Calculated properties

Compound, Space group, Case, Theory, Remark, Result
gas-phase conversion of Hf(N(CH3)2)4 to Hf(N(CH3)2)3(SiHCl2) by SiH2Cl2 with elimination of HN(CH3)2, -, -, ωB97M-V//ωB97X-D3(BJ), "not checked against measurements; part of the path wasn't followed, so the barrier may be higher", "ΔHTS (298 K, singlet, step 1 of 2, vs. separated reactants) 66.0 kJ mol⁻¹"
4H-silicon carbide, -, "vanadium substitutional on Si complexed with H at an interstitial site, Si_k site, net magnetic moment 1 μB when the charge is +1 and 2 μB when it is 0", DD-r²SCAN, -, "ΔQ in the one-dimensional configuration coordinate diagram (+1/0) 2.08 amu^½ Å; largest atom displacement on changing charge state, +1/0 0.32 Å"
monoclinic zirconia, -, "Os substitutional on Zr, charge 0, spin 1, about C1 symmetry, nucleus: Zr with 7 O at 2.04 to 2.31 Å, 3.41 Å from the atom with the most spin", PBEsol on HSE06 geometries, -, spin density integrated over the atom's Voronoi cell 0.005 electrons
HfC (hafnium carbide), Fm-3m, "Re diffusion by exchange with a vacancy, substituting for Hf, as a complex with a vacant Hf site", r2SCAN, not checked against measurements, solute–vacancy binding enthalpy at 0 K (positive when the pair is bound) 1.18 eV